KUF4 [P-6] | DFT-r2SCAN | calculated energy gap 1.21 eV